Q: What does MACE-MPA-0 (machine-learned potential) give for rhombohedral CsInTlBi (space group #160)?
A: The formation enthalpy is -0.18 eV atom⁻¹.

Q: What does DFT-PBEsol give for Mg4PdHg2 (space group R-3m)?
A: The formation enthalpy is -0.38 eV atom⁻¹.

Task: estimate the GW (G0W0@r2SCAN) result for rhombohedral SrLa2HfO6 (space group #148).
Answer: theoretical electronic band gap 5.59 eV

Q: What does r2SCAN+rVV10 give for tetragonal Ba6InAu (space group #139)?
A: The formation enthalpy is -0.32 eV atom⁻¹.

Task: estimate the DFT-PBEsol result for tetragonal NpFe2Si2 (space group #139) (+4.5% biaxial strain in the (001) plane, other dimensions held).
Answer: net magnetization 0.57 μ_B/atom

In experiments on unstrained La2O3 (hexagonal, P-3m1), the band gap is 5.8 eV.
Task: estimate the DFT-PBEsol result for hexagonal La2O3 (space group P-3m1) (-1% uniaxial strain along [11-20]).
Answer: theoretical electronic band gap 3.75 eV

Task: estimate the DFT-PBEsol result for tetragonal LaGeO2Br (space group #107).
Answer: theoretical electronic band gap 1.98 eV

Q: What does rev-vdW-DF2 give for trigonal TiPt4S4Se6 (space group #156)?
A: The volume is 20.1 Å³ per atom.

Task: estimate the DFT-HSE06 result for beta-BBO (BaB2O4) (+2% uniaxial strain along [0001], other dimensions held).
Answer: theoretical minimum direct band gap 6.580 eV

Task: estimate the AM05 result for orthorhombic InB3N3P (space group #38) (remark: doubtful: it includes the strain energy of another functional's geometry).
Answer: formation enthalpy -0.27 eV atom⁻¹

Task: estimate the DFT-HSE06 result for BaCa2Zn2MgCd (space group R3m).
Answer: lowest zone-center optical phonon frequency (negative if imaginary) 49.09 cm-1

Q: What does r2SCAN+rVV10 give for triclinic MnC18N5H16O4 (space group #2) (+3% uniaxial strain along [001]) (remark: doubtful)?
A: The average electron effective mass is 2.80 m0.